Simulation summary

At the HSE06 on r2SCAN geometries level, an O atom (bonded to 1 In, 1 Ga and 2 Zn at 1.93 to 2.16 Å) in low-density a-InGaZnO$_4$ model with ρ = 4.75 g·cm⁻³ (defect-free, quenched sample 5) (remark: such values missed their lab check; a learned potential made the glass) shows an oxygen-17 quadrupolar coupling C_Q of -2.81 MHz.